DFT results

PdAg intermetallic (P-6m2, No. 187) by SevenNet-0 (machine-learned potential) → E_f 0.0 eV per atom
Ca4AsSe2Cl (I4/mmm) by r2SCAN+rVV10 → computed energy band gap 1.7 eV